First-principles data

| Crystal | Case | Theory | Remark | ¹⁷O NMR quadrupolar coupling parameter C_Q [MHz] |
|---|---|---|---|---|
| non-crystalline InGaZnO₄ | O atom (bonded to 2 In, 1 Ga and 1 Zn; 3.87 Å from the defect) at interstitial H (charge -1; as a hydroxyl; nearest metals Ga at 2.4 Å, In at 2.6 Å, Ga at 2.7 Å, Zn at 2.8 Å and In at 3.3 Å) | HSE06 on r²SCAN geometries | such values missed their lab check; a learned potential made the glass; it may ionize in a larger cell; metals trap two of the electrons, and in HSE06 such forms are almost never as stable as charge +1; the sign means little, as η is near 1 | 2.12 |